Simulation summary

Within r²SCAN, α-cristobalite germanium oxide is found to have a mean Bader charge (Ge) of 2.55 e and a mean Bader charge (O) of -1.27 e.
Within r²SCAN, Gd3ONTe2 (Pnma) is found to have a shear modulus of 30.6 GPa, a Young's modulus of 79.1 GPa, a Poisson ratio of 0.29, a density of 7.47 g/cm³, a hydrostatic bulk modulus of 63.3 GPa and a universal anisotropy index of 0.37.
Within r²SCAN+rVV10, Tl4PoCl2 (I-42d) is found to have a formation energy of -0.77 eV/atom.
The 119Sn Mössbauer parameters of BaSn2F10 (C2/c) was studied in r²SCAN, where its isomer shift against CaSnO3 or SnO2 (Sn) equals -0.26 mm/s, its quadrupole splitting (Sn) equals 0.75 mm/s, its field gradient Vzz (Sn) equals -8.36 ×10²¹ V/m² and its field gradient's asymmetry (Sn) equals 0.73.
Within r²SCAN+U, BaPu2O4 (Fd-3m) is found to have an electrons per atom (filled shells, Ba 5p) of 5.8, a band centre from the valence band top (filled shells, Ba 5p) of -13.58 eV, an electrons per atom (filled shells, Pu 6d) of 1.2, a band centre from the valence band top (filled shells, Pu 6d) of -4.75 eV, an electrons per atom (filled shells, Pu 5f) of 5.2 and a band centre from the valence band top (filled shells, Pu 5f) of -1.04 eV.
Within r²SCAN, Na2BeSiS4 (I-4) is found to have an electron effective mass of 0.68 m_e.
Within r²SCAN, SrIrF6 (Fm-3m) is found to have a field gradient Vzz (Sr) of -3.41 ×10²¹ V/m², a field gradient's asymmetry (Sr) of 0.00, a quadrupole coupling size (Sr) of 25.2 MHz, a highest NQR line (Sr) of 4.20 MHz, a field gradient Vzz (F) of 18.2 ×10²¹ V/m² and a field gradient's asymmetry (F) of 0.00.
Nd3Se4 (I-43d) was studied in r²SCAN+rVV10, where its interband ε2 (0.5 eV) equals 11, its interband ε2 (0.75 eV) equals 3.3, its interband ε2 (1 eV) equals 7.5, its interband ε2 (1.25 eV) equals 6.1, its interband ε2 (1.5 eV) equals 2.8 and its interband ε2 (2 eV) equals 2.6.
CeCrB4 (Pbam) was studied in r²SCAN, where its resistivity times mean free path along worst axis equals 46.1 ×10⁻¹⁶ Ω m².
Within r²SCAN, Nb14WGe (Cmmm) is found to have a resistivity times mean free path along worst axis of 13.9 ×10⁻¹⁶ Ω m².
LiTcO4·3H2O (P6_3mc) was studied in r²SCAN+rVV10, where its gap slope with pressure equals -101 meV/GPa, its computed gap slope with log volume equals 2.60 eV and its hydrostatic bulk modulus equals 25.8 GPa.
Within r²SCAN, MgPd8Zn2 (C2/m) is found to have a volume of 14.7 Å³/atom.